Computed values

| compound | space group | system | theory | remark | result |
|---|---|---|---|---|---|
| ZrO2 | P42/nmc | +2% uniaxial strain along [001] | CHGNet 0.3.0 (machine-learned potential) | - | E(ε) − E(0) 2.465 meV atom⁻¹; σ (uniaxial, tension positive) 3.902 GPa |
| As2AlB3N6 | P3m1 | 4 GPa | rev-vdW-DF2 | - | V/N 10.0 Å³/atom |
| spinel In2MgS4 | - | - | WC | - | formation enthalpy -0.91 eV atom⁻¹ |
| Al3PAs2 | Imm2 | 3 GPa | DFT-PBE | - | minimum optical phonon frequency ω_min at the Γ point (imaginary modes negative) 91.47 cm⁻¹ |
| PtCoSi2 | P4/mmm | - | DFT-PBEsol | - | density 10.44 g cm⁻³; mean nearest-neighbour distance 2.470 angstrom; unit-cell edge length a 2.824 angstrom; mean Pt-site bond distance (CN = 14) 2.764 angstrom |
| hexagonal ZnSe | - | -0.75% (0001) biaxial strain | DFT-PBEsol | - | minimum optical phonon frequency ω_min at the Γ point (imaginary modes negative) 48.59 cm⁻¹ |
| FeNa2O3 | Cmc21 | +1% (001) biaxial strain | PBE0 | doubtful: the step to a band edge, which was taken from another method's bands, may not hold here | computed energy gap 2.83 eV |
| rock-salt ScN | - | [110] axis strained uniaxially by +2.4% | WC | - | N(E) within ~0.2 eV of E_F 0.028 states/eV per atom |